Simulation summary

We ran CCSD(T)//ωB97X-D3(BJ) on dissociative ionisation of gas-phase Si₂Cl₆ by electron impact, giving SiCl₃⁺, neutral SiCl₃ and 2 outgoing electrons (remark: not checked against measurements) and found that its thermochemical onset at 0 K is 11.19 eV.
We ran r²SCAN+rVV10 on rescaled rev-vdW-DF2 geometries on one Cl atom replacing one Si atom 5.6 Å under the Si-terminated (021) face of ZrSi₂ (axes c < a < b) (remark: the same calculation in rev-vdW-DF2 missed its lab check on pure metals) and found that its Cl_Si defect formation energy with chemical potentials fixed by gas-phase HCl minus ½ H₂ for Cl and the elemental solid for Si is 2.07 eV.